Calculated properties

| Compound | Symmetry | Theory | Remark | Result |
|---|---|---|---|---|
| Sc5FeSe6 | P-31m | rev-vdW-DF2 | not the ground state | density of states within about 0.4 eV of the Fermi level 0.655 states/eV per atom; spin polarisation near the Fermi level -26.46 %; largest spin moment on one atom 2.482 μB |
| Hf2ZrIr6Pt3 | C2/m | MS-B86bl | - | density of states within about 0.4 eV of the Fermi level 0.472 states/eV per atom |